DFT results

amorphous InGaZnO_x (In/Ga/Zn molar ratio 10/1/1), O atom (bonded to 2 In, 1 Ga and 1 Zn at 1.87 to 2.18 Å), defect-free, quenched sample 5 / HSE06 on r²SCAN geometries (remark: such values missed their lab check; a learned potential made the glass) / ¹⁷O quadrupolar coupling constant C_Q: 3.30 MHz
amorphous InGaZnO_x (In/Ga/Zn molar ratio 3/2/1), O atom (neighbours In at 2.02 Å (which has 4 O), In at 2.09 Å (5 O), In at 2.16 Å (5 O); 2.61 Å from the defect) at an O vacancy (charge 0; the missing O was bonded to 1 In, 1 Ga and 1 Zn; nearest metals Zn at 1.6 Å, Ga at 1.6 Å, In at 2.2 Å, Ga at 3.2 Å and Ga at 3.7 Å) / r²SCAN ΔSCF (remark: not checked against measurements; a learned potential made the glass) / O 1s binding energy relative to the average for oxygen in the defect-free film: -0.14 eV
zinc-blende GaSb [F-43m], vacancy of Ga next to a vacancy of Sb, charge -2, atom: Sb with 3 Ga at 2.64 Å, 2.3 Å from the defect / HSE06 ΔSCF on r²SCAN geometries (remark: such values missed their lab check, which had only other elements; one k-point can split like atoms by about 0.3 eV) / ΔE$_{B}$(Sb 3d) relative to the perfect crystal: -0.98 eV
adsorbed AlCl3 on NiAl(110) (mixed Al/Ni termination, 22.4 Ni/nm² preadsorbed), in-plane cell area 0.94 nm² / rev-vdW-DF2 (remark: the surface itself rearranges; the program warned about an electronic state; the layer rearranges into a higher form than its reference, and a lower one may exist) / net charge of the adsorbed species by Bader analysis: 0.07 e / adsorbate-induced work function change: 0.06 eV / highest unscaled harmonic adsorbate frequency ω$_{max}$: 356 cm⁻¹
Ru$_{2}$Al$_{3}$ [I4/mmm, No. 139], vacancy-assisted Ta migration, starting from Ta on Ru's site and a vacancy of Ru, whose lowest pair has Ta moved to Al's site / DFT-r2SCAN (remark: not checked against measurements; an upper bound; activation energies built on it missed their lab check) / migration barrier within the (001) plane: 3.44 eV / upper-bound activation energy for migration in three dimensions: 9.21 eV / maximum saddle-point energy of the dopant-moving jumps, with the lowest dopant–vacancy pair as zero: 2.22 eV
corundum (Al$_{2}$O$_{3}$), interstitial C (C$_\text{i}$), charge -2 / DFT-PBEsol / d(C–O) to the closest O atom: 1.51 Å / k$_{stretch}$(C–O) for the nearest O: 18.8 eV/Å² / d(C–Al) to the closest Al atom: 1.88 Å / k$_{stretch}$(C–Al) for the nearest Al: 15.6 eV/Å² / d(C–Al) for the 2nd closest Al atom: 1.96 Å / C–Al stretching force constant for the 2nd nearest Al atom: 9.7 eV/Å²
amorphous In-Ga oxide (In:Ga = 1:2), O atom (bonded to 1 In and 2 Ga; 3.17 Å from the defect) at an O vacancy (charge +2; the missing O was bonded to 1 In and 2 Ga; nearest metals Ga at 2.1 Å, In at 2.1 Å, Ga at 2.2 Å, Ga at 2.6 Å and Ga at 3.4 Å) / HSE06 on r²SCAN geometries (remark: such values missed their lab check; a learned potential made the glass) / ¹⁷O quadrupolar coupling constant C_Q: 4.68 MHz
RuTi [Pm$\bar{3}$m, No. 221], vacancy-assisted Re migration, on Ti's site, paired with a vacancy of Ti / RPBE on r²SCAN geometries (remark: not checked against measurements; activation energies built on it missed their lab check) / 3D migration barrier: 3.42 eV / maximum saddle-point energy of the dopant-moving jumps, with the lowest dopant–vacancy pair as zero: 3.42 eV
alpha-quartz SiO$_{2}$ [P3$_{2}$21, No. 154], complex formed by interstitial O and Ge substituting for Si (O$_\text{i}$–Ge$_\text{Si}$), in its lowest form at each charge / DFT-r2SCAN (remark: not checked against measurements) / (−/2−) double acceptor level above the valence band: 3.63 eV / d(E$_{T}$ − E$_{V}$)/dp, -1/-2 level: 131 meV/GPa / pressure coefficient of the (-1/-2) transition level relative to the conduction band, as depth below the CBM: -38 meV/GPa
dicobalt hexacarbonyl tert-butylacetylene adsorbed on Ge(100)-(2×1), with one OH and one H on each dimer, and every OH on the same side of the row, coverage 0.78 per nm², intact / r²SCAN+rVV10 / net charge of the adsorbed species by Bader partitioning: -0.03 e / vacuum-level change caused by the adsorbate: 0.12 eV
amorphous gallium-zinc oxide (1:1 Ga:Zn), O atom (neighbours Ga at 1.81 Å (which has 4 O), Ga at 1.93 Å (5 O), Zn at 1.94 Å (4 O)), defect-free, quenched sample 2, 1 eV broadening, energy scale calibrated to ZnO's measured peak / r²SCAN with a full core hole (remark: not checked against measurements; a learned potential made the glass) / absolute height of the 1st of 2 peaks in the oxygen K-edge absorption spectrum: 1.03 Mb / X-ray absorption cross-section σ at the 2nd of 2 O K-edge peaks: 0.85 Mb
OH-terminated m-HfO$_{2}$($\bar{1}$11) (terminal OH: 2.3 nm⁻², bridging OH: 2.3 nm⁻²), surface Hf atom (bonded to H and 6 O; 2.1 Å below the adsorbate-free surface's top heavy atom) beside intact adsorbed AlHMe2, coverage 0.76 per nm² / r²SCAN+rVV10 (remark: a bond of the surface opens) / Hf-H bond distance: 2.01 Å / shortest Hf–O bond: 2.04 Å / largest bond length d(Hf–O): 2.17 Å